Computed values

Compound, Space group, Theory, Remark, Result, lab value
Tl2HfSe3, "P2_1/m, no. 11", HSE06, -, "theoretical direct gap Eg^dir 1.09 eV; theoretical band-gap energy (incl. SOC) 0.82 eV; theoretical direct gap Eg,dir with spin-orbit coupling included 1.06 eV", -
C8H8O, "P2_1/c, no. 14", HSE06, -, theoretical direct gap Eg^dir 4.31 eV; theoretical band-gap energy (incl. SOC) 4.32 eV, -
K2UBr4F2, "C2/m, no. 12", r²SCAN+U, -, theoretical direct gap Eg^dir 2.10 eV; theoretical band-gap energy (incl. SOC) 1.87 eV, -
Cs2AmO2F4, "C2/m, no. 12", r2SCAN, -, theoretical direct gap Eg^dir 1.78 eV; theoretical band-gap energy (incl. SOC) 1.61 eV, -
Rb2LiBaBr5, "Cmc2_1, no. 36", HSE06, -, "theoretical direct gap Eg^dir 5.47 eV; theoretical band-gap energy (incl. SOC) 5.31 eV; theoretical direct gap Eg,dir with spin-orbit coupling included 5.34 eV", -
NbSb3(PO4)6, "R3, no. 146", HSE06, -, "theoretical direct gap Eg^dir 2.68 eV; theoretical band-gap energy (incl. SOC) 2.62 eV; theoretical direct gap Eg,dir with spin-orbit coupling included 2.68 eV", -
NaCa2ScCl8, P2/m, HSE06, -, theoretical direct gap Eg^dir 5.40 eV; theoretical band-gap energy (incl. SOC) 5.36 eV, -
K2MnGeBr6, "R-3, no. 148", HSE06, -, theoretical direct gap Eg^dir 3.24 eV, -
Cd2ZnAsI3, "Pm, no. 6", HSE06, -, "theoretical direct gap Eg^dir 1.86 eV; theoretical band-gap energy (incl. SOC) 1.82 eV; theoretical direct gap Eg,dir with spin-orbit coupling included 1.82 eV", -
Bi3PoCl7, P3m1, r²SCAN+rVV10, -, theoretical direct gap Eg^dir 2.83 eV; theoretical band-gap energy (incl. SOC) 1.21 eV, -
K2MnVBr6, "P2_1/c, no. 14", HSE06, -, theoretical direct gap Eg^dir 3.43 eV, -
Y2(CN2)NCl, Cmmm, HSE06, -, theoretical direct gap Eg^dir 3.74 eV; theoretical band-gap energy (incl. SOC) 2.99 eV, -
AuSbO4, Cc, HSE06, -, "theoretical direct gap Eg^dir 1.96 eV; theoretical band-gap energy (incl. SOC) 1.72 eV; theoretical direct gap Eg,dir with spin-orbit coupling included 1.90 eV", -
PuTa4O12, "I4/mmm, no. 139", HSE06, -, theoretical direct gap Eg^dir 2.93 eV, -
CsCaErBr6, "P312, no. 149", r²SCAN+rVV10, 4f levels left out, theoretical direct gap Eg^dir 5.30 eV, -
BaCu2HfSe4, "I222, no. 23", HSE06, -, "theoretical direct gap Eg^dir 2.20 eV; theoretical band-gap energy (incl. SOC) 1.96 eV; theoretical direct gap Eg,dir with spin-orbit coupling included 2.15 eV", -
C14H18Ag2I4N2, P-1, r²SCAN+rVV10, -, theoretical direct gap Eg^dir 1.92 eV; theoretical band-gap energy (incl. SOC) 1.57 eV, -
AlSbO4, Pnc2, HSE06, -, "theoretical direct gap Eg^dir 4.05 eV; theoretical band-gap energy (incl. SOC) 3.98 eV; theoretical direct gap Eg,dir with spin-orbit coupling included 4.06 eV", -
La2GeRuO8, "C2, no. 5", HSE06, -, theoretical direct gap Eg^dir 2.05 eV, -
(ClO2)NbF6, "Pmmn, no. 59", HSE06, -, theoretical direct gap Eg^dir 4.43 eV; theoretical band-gap energy (incl. SOC) 4.37 eV, -
Rb3Co(NO3)Cl4, "Pnma, no. 62", r²SCAN+U, -, theoretical direct gap Eg^dir 3.53 eV, -
Ca3Ce2PuN6, "C2/m, no. 12", r2SCAN, -, theoretical direct gap Eg^dir 0.82 eV; theoretical band-gap energy (incl. SOC) 0.59 eV, -
Na2CdSi2S6, "Cc, no. 9", HSE06, -, theoretical direct gap Eg^dir 4.10 eV; theoretical band-gap energy (incl. SOC) 4.10 eV, -
C18H24CuN2O12, "P-1, no. 2", HSE06, -, theoretical direct gap Eg^dir 3.11 eV, -
AgPS4, "P-1, no. 2", HSE06, -, theoretical direct gap Eg^dir 1.55 eV; theoretical band-gap energy (incl. SOC) 1.16 eV, -
Ba2S3, "I4_1md, no. 109", HSE06, -, theoretical direct gap Eg^dir 2.57 eV; theoretical band-gap energy (incl. SOC) 2.57 eV, -
CrSeS, "P-6m2, no. 187", HSE06, -, theoretical direct gap Eg^dir 0.45 eV, -
CrBO3, R-3c, GW (G0W0@r²SCAN), -, theoretical direct gap Eg^dir 4.01 eV; theoretical band-gap energy (incl. SOC) 3.92 eV; abs(E_VBM↑ − E_VBM↓) 1.78 eV; absolute energy difference between the majority- and minority-spin CBMs 0.60 eV; VBM quasiparticle weight Z 0.73; QP weight at the CBM 0.71, -
GaAs, P42/mnm, HSE06, -, theoretical direct gap Eg^dir 1.49 eV; theoretical band-gap energy (incl. SOC) 1.26 eV, "GaAs (F-43m): band gap 1.42 eV (300 K, bulk); GaAs (phase not stated): band gap 1.43 eV (near room temperature)"
dibarium silicide (Ba2Si), "Pnma, no. 62", HSE06, -, "theoretical direct gap Eg^dir 0.30 eV; theoretical band-gap energy (incl. SOC) 0.31 eV; theoretical direct gap Eg,dir with spin-orbit coupling included 0.31 eV", -
CsBiVI6, "P312, no. 149", HSE06, -, theoretical direct gap Eg^dir 3.07 eV; theoretical band-gap energy (incl. SOC) 2.04 eV, -
Cm2Zr2O7, "Fd-3m, no. 227", HSE06, -, theoretical direct gap Eg^dir 4.23 eV; theoretical band-gap energy (incl. SOC) 3.68 eV, -